Calculated properties

formula; symmetry; system; method; result
Mg₂Cd₂HgTe₅; Imm2; -; r²SCAN; formation energy -0.68 eV/atom
Ni₂Cu₃Al₃; P6̄2m; neutral point defect V_Cu, 24-atom supercell; r²SCAN; "mean outward shift of the defect site's first shell of neighbours -0.007 Å; largest shift of a host atom 0.079 Å"